Calculated properties

Calculations on O$_{32}$TaTi$_{15}$ (space group No. 115) with r²SCAN+U yield a calculated band gap with spin-orbit coupling of 0.00 eV.